RPBE//rev-vdW-DF2 run on CH3CHC(O)CHCHCCH* dissociation to CH2CHC(O)CHCHCCH* + H* at the (110) surface of molybdenum finished: activation energy from the adsorbed reactant = 0.46 eV
RPBE//rev-vdW-DF2 run on the reaction CH3C(CH2)CHC(CH2)CH2* → CH3C(CH)CHC(CH2)CH2* + H* on Ru(10-15) finished: activation energy from the adsorbed reactant = 0.78 eV
RPBE//rev-vdW-DF2 run on elementary step CHNH* → CH* + NH* on Al3Sc(111) with mixed Al/Sc termination finished: activation energy from the adsorbed reactant = 0.82 eV
optB88-vdW//rev-vdW-DF2 run on breakdown of CH2C(CH2)N already adsorbed on copper (111) into CH2CN* and CH2* (remark: the same calculation in rev-vdW-DF2 missed its lab check) finished: activation energy from the adsorbed reactant = 1.28 eV